First-principles data

Compound & System & Theory & Remark & Quadrupole coupling C_Q of ⁷¹Ga [MHz] & Field-gradient asymmetry η \\
\hline
amorphous InGaZnO4 (cooled at 3 K/ps) & Ga atom (bonded to 4 O; 3.44 Å from the defect) at an O vacancy (charge 0; the missing O was bonded to 1 Ga and 3 Zn; nearest metals Ga at 1.6 Å, Zn at 1.8 Å, Zn at 1.8 Å, Zn at 3.1 Å and Ga at 3.4 Å) & r2SCAN & such values missed their lab check; a learned potential made the glass & 33.4 & 0.76 \\